Simulation summary

Task: estimate the r2SCAN result for Pd14TiHf (No. 123).
Answer: electric field gradient (EFG) V_zz at hafnium nuclei -2.92 ×10²¹ V/m², quadrupole asymmetry parameter for hafnium 0.00, absolute value of the nuclear quadrupole coupling constant of hafnium 238 MHz, highest zero-field quadrupole resonance frequency of the Hf nuclei 51.0 MHz, electric field gradient (EFG) V_zz at titanium nuclei -1.39 ×10²¹ V/m² and quadrupole asymmetry parameter for titanium 0.00

Q: What does r2SCAN give for MoW3 (No. 166)?
A: The electric field gradient (EFG) V_zz at tungsten nuclei is 3.82 ×10²¹ V/m², the quadrupole asymmetry parameter for tungsten is 0.17, the electric field gradient (EFG) V_zz at molybdenum nuclei is 1.53 ×10²¹ V/m², the quadrupole asymmetry parameter for molybdenum is 0.00, the absolute value of the nuclear quadrupole coupling constant of molybdenum is 0.816 MHz and the highest zero-field quadrupole resonance frequency of the Mo nuclei is 0.245 MHz.